Calculated properties

| compound | symmetry | functional | ΔEf [eV/atom] |
|---|---|---|---|
| pyrochlore-type Sc2Si2O7 | - | r2SCAN+rVV10 | -3.45 |
| Ni3Pd5 | P4/mmm | r2SCAN | 0.00 |
| Hg3MoO4 | P2/c | r2SCAN+rVV10 | -1.20 |
| CdAs4 | P21/c | r2SCAN+rVV10 | -0.07 |
| BPH4 | Pmma | r2SCAN+rVV10 | -0.17 |
| Li4NbO4 | P2/c | r2SCAN | -2.32 |
| MgZn2O3 | Cmc21 | r2SCAN | -2.05 |
| Bi3W4P3S8 | P3 | r2SCAN+rVV10 | -0.51 |
| Bi13As2 | C2/m | r2SCAN+rVV10 | 0.06 |
| NaMgMn2GeAs | P4mm | r2SCAN | -0.43 |
| BaLaScZrO6 | Pc | r2SCAN | -3.69 |
| Hg3Zn4Se7 | P63 | r2SCAN | -0.58 |
| Sc20Zr7N26 | R-3m | r2SCAN | -2.12 |
| Sc3C4 | P4/mcc | r2SCAN | -0.52 |
| PbPt2O4 | P-1 | r2SCAN+rVV10 | -0.90 |
| HoPd2B2C | I4/mmm | r2SCAN | -0.55 |
| ScNb3O | P4/mmm | PBEsol | -1.06 |
| MnNiAl2 | P4/mmm | r2SCAN | -0.49 |
| Ta3SbS6 | P-62m | r2SCAN | -1.02 |
| Rb2CuZnSiAs3 | Pm | r2SCAN+rVV10 | -0.31 |
| Li5BN4 | P4/mmm | r2SCAN | -0.62 |
| SnAs2S2 | R-3m | r2SCAN+rVV10 | -0.31 |
| AlNOF4 | P21 | r2SCAN+rVV10 | -2.47 |
| Sc2ZrBC3 | P4/mmm | PBEsol | -0.70 |
| NH4MgF3 | P-4m2 | rev-vdW-DF2 | -1.83 |
| Sc4SbSeBr4 | P-3m1 | r2SCAN | -1.67 |
| Sc10O6Se9 | P-1 | r2SCAN+rVV10 | -2.69 |
| MgBe2S3 | Cmc21 | r2SCAN+rVV10 | -1.34 |
| TaRu2 | Pnma | r2SCAN | -0.32 |
| Ni2ThSe4 | I41/a | r2SCAN | -0.97 |
| LiLu2Mg2AsS4 | C2/m | r2SCAN | -1.78 |
| Mg3SnN | Pm-3m | r2SCAN | -0.49 |